Q: What does SevenNet-0 (machine-learned potential) give for Tl₂SnF₂BrCl₃ in C2 (remark: doubtful: it includes the strain energy of another functional's geometry)?
A: The enthalpy of mixing ΔH_mix from the C2/m end members Tl₂SnF₂Cl₄ and Tl₂SnF₂Br₄ is -0.936 meV/atom.